DFT results

We ran HSE12s on the (001) face of CuAu₃ (space group Pmmn) (9.8 Å film) (remark: doubtful) and found that its D(E) averaged from about 0.2 eV below to about 0.2 eV above EF is 0.243 states/eV per atom.

When the (010) face of NiCoZr₂ (space group P2₁/m) (6.0 Å film) is calculated with DFT (r2SCAN), the D(E) averaged from about 0.2 eV below to about 0.2 eV above EF is 0.793 states/eV per atom.

When the (001) face of Mo₅Nb₆Ge (space group Immm) (6.8 Å film) is calculated with DFT (PBEsol), the D(E) averaged from about 0.2 eV below to about 0.2 eV above EF is 1.192 states/eV per atom.

We ran hybrid DFT (HSE06) on the (001) face of NiRu₂ (space group Cmcm) (8.4 Å film) and found that its D(E) averaged from about 0.2 eV below to about 0.2 eV above EF is 0.634 states/eV per atom.

When the (100) face of MoNb₅Ti₂ (space group I4/mmm) (9.1 Å film) is calculated with hybrid DFT (HSE06), the D(E) averaged from about 0.2 eV below to about 0.2 eV above EF is 1.049 states/eV per atom.

We ran DFT (PBEsol) on the (110) surface of AgCu5 (space group P4/mmm) (3.7 Å film) and found that its D(E) averaged from about 0.2 eV below to about 0.2 eV above EF is 0.301 states/eV per atom.

We ran hybrid DFT (HSE06) on Ba2GaSn6 (space group Fm-3m) (remark: doubtful) and found that its D(E) averaged from about 0.2 eV below to about 0.2 eV above EF is 0.336 states/eV per atom.

When Sn2HgS3 (space group I4/mmm) is calculated with DFT (PBEsol), the D(E) averaged from about 0.2 eV below to about 0.2 eV above EF is 0.288 states/eV per atom.

We ran HSE12s on the (100) face of Zn₂Pt₂Ba (space group I4/mmm) (8.6 Å film) and found that its D(E) averaged from about 0.2 eV below to about 0.2 eV above EF is 0.359 states/eV per atom.

We ran DFT (r2SCAN) on a thin (100)-oriented layer of Al₂Cu₄Ag (about 8 Å thick (on the ordered crystal's own axes)) and found that its D(E) averaged from about 0.2 eV below to about 0.2 eV above EF is 0.306 states/eV per atom.

We ran MS1 on the (100) surface of PbTe2 (space group I4/mcm) (6.9 Å film) and found that its D(E) averaged from about 0.2 eV below to about 0.2 eV above EF is 0.129 states/eV per atom.

When the (101̄1) face of Rh₄FeSi₂ (space group R3̄m) (10.4 Å film) is calculated with hybrid DFT (HSE06), the D(E) averaged from about 0.2 eV below to about 0.2 eV above EF is 0.275 states/eV per atom, the spin polarization ratio near the Fermi energy is -16.61 % and the max. atomic spin moment ms is 3.574 μB.

We ran optPBE-vdW on the (0001) face of Ir (space group P6₃/mmc) (11.1 Å film) and found that its D(E) averaged from about 0.2 eV below to about 0.2 eV above EF is 1.239 states/eV per atom.

When the (112̄0) face of InZr₂N (space group R3̄m) (9.8 Å film) is calculated with r2SCAN+SOC, the D(E) averaged from about 0.2 eV below to about 0.2 eV above EF is 0.425 states/eV per atom.

When the (010) face of NbTi₂C (space group C2/m) (10.6 Å film) is calculated with DFT (r2SCAN), the D(E) averaged from about 0.2 eV below to about 0.2 eV above EF is 0.869 states/eV per atom.

When the (112̄0) face of ZrSc₂N₂ (space group R3̄m) (9.6 Å film) is calculated with r2SCAN+SOC, the D(E) averaged from about 0.2 eV below to about 0.2 eV above EF is 0.575 states/eV per atom.